First-principles data

BSi2As in I-42d by r²SCAN → second-order elastic constant C33 208.9 GPa, second-order elastic constant C44 114.8 GPa, VRH Poisson's ratio 0.172, Vickers hardness predicted by an empirical model 14.48 GPa, longitudinal wave velocity of the polycrystalline aggregate 8.162 km s⁻¹, transverse sound velocity vt of the polycrystalline aggregate 5.139 km s⁻¹
indium gallium aluminum phosphide InGa2Al3P6 in P3m1 by r²SCAN (remark: doubtful) → c-axis phonon thermal conductivity κph at T = 300 K 20.69 W/m·K